Calculated properties

The Li interstitial (Li_i) in MgZnSe2 (P-4m2) (alloy with an ordered atomic arrangement) was studied in HSE06, where its nearest-neighbour distance d_NN of Li (neighbour: Se), charge +1 equals 2.45 Å.